[RPBE + harmonic transition-state theory on rescaled r2SCAN geometries and vibrations] NbSi2 (P6222), C migration by the interstitial mechanism, in the fastest direction, within the (001) plane, under 1 bar each of CH4 and H2, as if the solution stayed dilute and no compound formed (remark: not checked against measurements): base-10 logarithm of the permeability in atoms per meter per second at 100 °C = -35.9, base-10 logarithm of the permeability in atoms per meter per second at 400 °C = -7.6, base-10 logarithm of the permeability in atoms per meter per second at 800 °C = 5.7
[PBEsol + harmonic transition-state theory on rescaled r2SCAN geometries and vibrations] TiSi2 (Cmcm), I migration by the interstitial mechanism, at rest I takes a site of Si and pushes that atom out, in the fastest direction, along [001], under 1 bar of I2, as if the solution stayed dilute and no compound formed (remark: not checked against measurements; the lowest interstitial has a host atom off its site, which may take a high barrier to reach; the small cell strains the interstitial, raising its energy; the small cell strains the saddle, raising its energy; a lower path may have been missed; reaching this path from the most stable site may cost more): base-10 logarithm of the permeability in atoms per meter per second at 100 °C = -127.3, base-10 logarithm of the permeability in atoms per meter per second at 400 °C = -63.1, base-10 logarithm of the permeability in atoms per meter per second at 800 °C = -33.2